Computed values

CuCoS2 in R-3m, #166
functional: r2SCAN
elastic stiffness constant C11: 168 GPa
elastic stiffness constant C12: 49.1 GPa
elastic stiffness constant C13: 65.4 GPa
elastic stiffness constant C33: 337 GPa
elastic stiffness constant C44: 13.6 GPa
elastic stiffness constant C14: -0.2 GPa

Sn4O(PO4)2 in P21/c
functional: r2SCAN
elastic stiffness constant C44: 17.7 GPa
elastic stiffness constant C55: 10.5 GPa
elastic stiffness constant C66: 26.3 GPa
elastic stiffness constant C15: 0.9 GPa
elastic stiffness constant C25: 1.7 GPa
elastic stiffness constant C35: 6.0 GPa